DFT results

bare Rh(111) slab, surface Rh atom (bonded to 9 Rh, and to F of the adsorbate; level with the adsorbate-free surface's top heavy atom; one of 8 alike) beside reacted NF3 (split into N (on Rh) and 3 × F (on Rh)), adsorption density 1.01 nm⁻² by r2SCAN ΔSCF on r2SCAN+rVV10 geometries (remark: its lab check passed, but had no case like this; other products may be lower) => binding energy Eb of the rhodium 3d5/2 level with respect to the Fermi energy after calibration to one experimental line 306.86 eV, Rh 3d5/2 BE shift from the substrate signal -0.36 eV, initial-state Rh 3d5/2 chemical shift referenced to the substrate signal -0.42 eV, Rh 3d5/2 core-level shift from the substrate line (final-state part only) 0.06 eV